Computed values

* Ti3GaC in No. 65, neutral Ti vacancy (site 3 of 3), 30-atom cell, from the pure elements: PBEsol defect formation energy 3.1 eV
* AlB5P4As2 in No. 156, neutral B vacancy (site 3 of 5), 36-atom cell, from the pure elements: PBEsol defect formation energy 3.0 eV
* YAgSeTe in No. 35, neutral Se vacancy, 32-atom cell, from the pure elements: HSE06 (remark: doubtful: it includes the strain energy of another functional's geometry) defect formation energy 3.1 eV
* Ru3GaAl2 in No. 65, neutral antisite Ga on the Al sublattice, 24-atom cell, from the pure elements: HSE06 (remark: doubtful: it includes the strain energy of another functional's geometry) defect formation energy 0.7 eV
* FeCu4S4 in No. 121, neutral antisite Cu on the S sublattice, 36-atom cell, from the pure elements: HSE06 (remark: doubtful: it includes the strain energy of another functional's geometry) defect formation energy 2.3 eV
* ZrPtSe2Te2 in No. 164, neutral Se vacancy, 24-atom cell, from the pure elements: rev-vdW-DF2 defect formation energy 3.6 eV
* La4AsTe7 in No. 115, neutral native Te interstitial, 24-atom cell, from the pure elements: r²SCAN-L (remark: doubtful: it includes the strain energy of another functional's geometry) defect formation energy 3.5 eV
* RbCrSnSe4 in No. 6, neutral Se vacancy (site 3 of 4), 28-atom cell, from the pure elements: PET-OMat-S (machine-learned potential) defect formation energy 2.0 eV